First-principles data

* otherwise unpassivated GaSb(110) surface, reaction Al(CH3)2* → AlCH3* + CH3* (decomposition of an adsorbed fragment; the group's CH3 moves to a surface Ga atom that is bonded to its site, and its Al atom bonds to a surface Ga atom that is bonded to its site) at two bonded surface atoms (Ga-CH3 and Sb-Al(CH3)2), 1.58 nm² cell: r2SCAN+rVV10 (remark: this method missed its lab check on barriers; the surface rearranged as it relaxed) activation barrier relative to the start of the reaction pathway 0.58 eV, E_a,rev 0.04 eV